First-principles data

Task: estimate the PBEsol+U result for Cl substituting for O (site 2 of 5) in K2MgH4Cr2O10 (space group P-1) (1 in 20).
Answer: net magnetic moment of the simulation cell (spin only) 1 μB and largest local magnetic moment (spin contribution) 0.973 μB